Calculated properties

Formula & Symmetry & Method & ΔEf [eV per atom] & experiment \\
\hline
rhombohedral Am4ZrO10 & R-3m & r2SCAN & -3.19 & - \\
HfPdGa & P-62c & r2SCAN & -0.75 & - \\
Ba2TcO4 & I4/mmm & r2SCAN & -2.57 & - \\
HfZrTiZn & P4mm & r2SCAN & -0.11 & - \\
rhombohedral SrLa2ZrO6 & R3 & r2SCAN & -3.57 & - \\
orthorhombic HfTiRu & Imma & r2SCAN & -0.51 & - \\
Rb2SrF4 & Pbca & r2SCAN & -3.41 & - \\
Ir3Si4 & Pnma & r2SCAN & -0.71 & - \\
calcite-type nickelous carbonate & - & r2SCAN+U & -1.51 & formation enthalpy -680 kJ/mol (298 K) \\
monoclinic Cs3RbV2O7 & C2/m & r2SCAN & -2.47 & - \\
RbLiBeF4 & P63 & r2SCAN & -3.33 & - \\
monoclinic Ba2CoRuO6 & Cm & r2SCAN+U & -2.11 & - \\
Y6C3Cl5 & C2/m & r2SCAN & -1.70 & - \\
orthorhombic Sr5In & Cmmm & r2SCAN & -0.14 & - \\
trigonal CsKPH & P3m1 & r2SCAN+rVV10 & -0.42 & - \\
rhombohedral Na3Ga(SO4)3 & R-3 & r2SCAN & -1.83 & - \\
HfTiPdAg & P4mm & r2SCAN & -0.35 & - \\
monoclinic Rh2S2IBr & Cm & r2SCAN+rVV10 & -0.50 & - \\
tetragonal EuClF (europium(II) chloride fluoride) & P4/nmm & r2SCAN & -3.32 & - \\
La2PdCuZn4 & Amm2 & r2SCAN & -0.47 & - \\
orthorhombic SrY2GeN4 & Cmcm & r2SCAN & -1.28 & - \\
monoclinic Na2Y2NpS6 & C2/m & r2SCAN+rVV10 & -2.04 & - \\
monoclinic La2CdO4 & C2/m & r2SCAN & -2.95 & - \\
rhombohedral Fe3CuSb12 & R-3 & r2SCAN & 0.05 & - \\
monoclinic Rb3TbSb2Te6 & C2/m & r2SCAN+rVV10 & -0.95 & - \\
monoclinic Cs2Na2ThSe4 & C2/m & r2SCAN+rVV10 & -1.62 & - \\
rhombohedral CaHf4N5 & R-3m & r2SCAN & -1.87 & - \\
rhombohedral Li3SrNbN3 & R-3 & r2SCAN & -0.94 & - \\
monoclinic Rb2Cu3CrF12 & C2/m & r2SCAN+U & -2.41 & - \\
monoclinic Rb3Bi2USe6 & C2/m & r2SCAN+rVV10 & -1.16 & - \\
trigonal InGe2SbTe5 & P3m1 & r2SCAN+rVV10 & -0.14 & - \\
tetragonal LaY2Ag & P4/mmm & r2SCAN & -0.13 & - \\